First-principles data

Task: estimate the G0W0@r²SCAN result for W2BaO6 [#12] (gap: G0W0).
Answer: theoretical minimum direct G0W0 band gap without excitonic effects 3.06 eV